Simulation summary

Crystal	System	Theory	Result
first transition state in the aqueous cleavage of the Si-O bond of Si(CH3)(OH)2-OSi(OH)3 (a cluster model of a low-k organosilicate) by F⁻ with NH4⁺	3 further explicit waters, etchant at 1 mol/L, its parts already together, associative path; at this point: Si-F forms	B3LYP-D4/C-PCM	Si(central)–O(leaving) bond length 1.674 Å; imaginary frequency magnitude 146 1/cm; incipient Si–F bond length 2.181 Å; bond angle between the attacking and departing groups 172 deg
transition state of the first step in aqueous-phase Si-O cleavage of the SiGe model compound SiH(GeH3)2-OH by F⁻	3 further explicit waters, etchant at 1 mol/L, associative path; at this point: Si-F forms	B3LYP-D4/C-PCM	Si(central)–O(leaving) bond length 1.683 Å; imaginary frequency magnitude 117 1/cm; incipient Si–F bond length 2.154 Å; bond angle between the attacking and departing groups 82 deg
fourth intermediate in the aqueous cleavage of the Si-O bond of SiF3-OAl(OH)2(H2O) (a cluster model of a silicate of Al) by HF	3 further explicit waters, etchant at 1 mol/L, associative path; at this point: adduct	B3LYP-D4/C-PCM	Si(central)–O(leaving) bond length 1.856 Å
second transition state in the aqueous cleavage of the Si-O bond of Si(OH)3-OB(OH)3⁻ (a cluster model of borosilicate glass) by F⁻ with NH4⁺	3 further explicit waters, etchant at 1 mol/L, its parts already together, associative path; at this point: H transfer	B3LYP-D4/C-PCM	Si(central)–O(leaving) bond length 1.782 Å; imaginary frequency magnitude 734 1/cm
fifth transition state in the aqueous cleavage of the Si-O bond of SiF3-OSiH3 (a cluster model of SiO2) by H3PO4	1 further explicit water, etchant at 1 mol/L, associative path; at this point: Si-O breaks	B3LYP-D4/C-PCM	Si(central)–O(leaving) bond length 2.391 Å; imaginary frequency magnitude 81 1/cm
second transition state in the aqueous cleavage of the Si-O bond of SiF3-OSn(OH)3 (a cluster model of a silicate of Sn) by water (helped by H3PO4)	3 further explicit waters, etchant at 1 mol/L, associative path; at this point: H transfer	B3LYP-D4/C-PCM	Si(central)–O(leaving) bond length 1.618 Å; imaginary frequency magnitude 330 1/cm
intermediate in the aqueous cleavage of the Si-O bond of Si(CH3)2(OH)-OSiH3 (a cluster model of a low-k organosilicate) by HF2⁻ with NH4⁺	3 further explicit waters, etchant at 1 mol/L, its parts already together, associative path; at this point: adduct	B3LYP-D4/C-PCM	Si(central)–O(leaving) bond length 1.821 Å; new Si–F bond length 1.855 Å; ∠(new ligand–central atom–leaving group) 170 deg
second transition state in the aqueous cleavage of the Si-O bond of SiH(OSiH3)2-OSiH3 (a cluster model of hydrogen silsesquioxane) by HF2⁻	3 further explicit waters, etchant at 1 mol/L, associative path; at this point: 2 H transfers	B3LYP-D4/C-PCM	Si(central)–O(leaving) bond length 1.671 Å; imaginary frequency magnitude 484 1/cm
second transition state in the aqueous cleavage of the Si-O bond of SiF3-OGa(OH)2(H2O) (a cluster model of a silicate of Ga) by OH⁻	3 further explicit waters, etchant at 1 mol/L, associative path; at this point: H transfer	B3LYP-D4/C-PCM	Si(central)–O(leaving) bond length 1.626 Å; imaginary frequency magnitude 659 1/cm
the first intermediate in the aqueous cleavage of the Si-O bond of SiF3-OSi(OH)3 (a cluster model of SiO2) by HF	1 further explicit water, etchant at 1 mol/L, associative path; at this point: adduct	B3LYP-D4/C-PCM	Si(central)–O(leaving) bond length 1.639 Å
vapor-phase conversion of SiH(OCH3)3 and BH3 into SiH2(OCH3)2 and BH2OCH3 by exchange of ligands	-	ωB97X-D3(BJ)	Si–O bond distance (reacting bond, first reactant) 1.63 Å; Mayer bond index for the Si-O bond that reacts in the first reactant 1.19; Hirshfeld atomic charge on silicon in reactant 1 0.50 e; B–H bond length (reacting bond, second reactant) 1.20 Å; Mayer bond order in reactant 2 of the B–H bond involved in the reaction 0.98; Hirshfeld (stockholder) charge of boron in the second reactant 0.18 e
second transition state in the aqueous cleavage of the Si-O bond of Si(CH3)2(OH)-OSiH3 (a cluster model of a low-k organosilicate) by HF with H3PO4	3 further explicit waters, etchant at 1 mol/L, its parts already together, associative path; at this point: Si-O breaks and 2 H transfers	B3LYP-D4/C-PCM	Si(central)–O(leaving) bond length 1.944 Å; imaginary frequency magnitude 678 1/cm